the gas-phase reaction Ti(MeCp)(OH)3 → Ti(MeCp)(OH)2 + OH was studied in PBE0-D3(BJ), where its reactant Ti-O distance to the leaving group equals 1.843 angstrom, its total bond order to the leaving ligand (Wiberg-Mayer analysis) equals 0.91, its relaxed force constant of the cleaved bond, before cleavage equals 315 N/m, its Bader fragment charge of the leaving ligand before dissociation equals -0.61 e and its electronic dissociation energy to frozen fragments equals 444 kJ mol⁻¹.

the gas-phase reaction TiMe(OMe)3 → TiMe(OMe)2 + OMe was studied in PBE0-D3(BJ), where its reactant Ti-O distance to the leaving group equals 1.779 angstrom, its total bond order to the leaving ligand (Wiberg-Mayer analysis) equals 1.00, its relaxed force constant of the cleaved bond, before cleavage equals 372 N/m, its Bader fragment charge of the leaving ligand before dissociation equals -0.58 e and its electronic dissociation energy to frozen fragments equals 463 kJ mol⁻¹.

the gas-phase reaction Ti(NMe2)3(OH) → Ti(NMe2)3 + OH was studied in PBE0-D3(BJ), where its reactant Ti-O distance to the leaving group equals 1.833 angstrom, its total bond order to the leaving ligand (Wiberg-Mayer analysis) equals 0.88, its relaxed force constant of the cleaved bond, before cleavage equals 293 N/m, its Bader fragment charge of the leaving ligand before dissociation equals -0.65 e and its electronic dissociation energy to frozen fragments equals 514 kJ mol⁻¹.

Within PBE0-D3(BJ), the gas-phase reaction Ti(OtBu)4 → Ti(OtBu)3 + OtBu is found to have a reactant Ti-O distance to the leaving group of 1.801 angstrom, a total bond order to the leaving ligand (Wiberg-Mayer analysis) of 0.95, a relaxed force constant of the cleaved bond, before cleavage of 336 N/m, a Bader fragment charge of the leaving ligand before dissociation of -0.59 e and an electronic dissociation energy to frozen fragments of 442 kJ mol⁻¹.

Within PBE0-D3(BJ), the gas-phase reaction TiCp2(OiPr)2 → TiCp2(OiPr) + OiPr is found to have a reactant Ti-O distance to the leaving group of 1.844 angstrom, a total bond order to the leaving ligand (Wiberg-Mayer analysis) of 0.90, a relaxed force constant of the cleaved bond, before cleavage of 232 N/m, a Bader fragment charge of the leaving ligand before dissociation of -0.60 e and an electronic dissociation energy to frozen fragments of 348 kJ mol⁻¹.

Within PBE0-D3(BJ), the gas-phase reaction TiCl2(OH)2 → TiCl2(OH) + OH is found to have a reactant Ti-O distance to the leaving group of 1.769 angstrom, a total bond order to the leaving ligand (Wiberg-Mayer analysis) of 1.10, a relaxed force constant of the cleaved bond, before cleavage of 395 N/m, a Bader fragment charge of the leaving ligand before dissociation of -0.53 e and an electronic dissociation energy to frozen fragments of 455 kJ mol⁻¹.